Calculated properties

We ran r2SCAN+SOC on La2LuScO6 in P21/c and found that its ΔE_mix vs. Pnma LaLuO3 and Pnma LaScO3 is 5.897 meV per atom.